DFT results

crystal & system & method & remark & La–O distance (attacked atom to leaving atom) [Å] & distance between the attacked La and the Br of the molecule [Å] & Br(molecule)–H(transferred) distance [Å] & r(leaving O···transferred H) [Å] \\
\hline
La$_{2}$Si$_{2}$O$_{7}$ in the amorphous state & reaction La-O + HBr → La-Br + H-O of one molecule with one La-O bond, one bond picked for a low TS: La–O = 2.4 Å, attacked La CN 9 (O), leaving O with 1 Si and 2 La, angles to bond 103° and 134°, in the product & r²SCAN+rVV10 & a learned potential made the glass; other bonds change too; the molecule falls apart with no barrier; the attacked bond doesn't fully break & 2.65 & 3.56 & 2.17 & 1.00 \\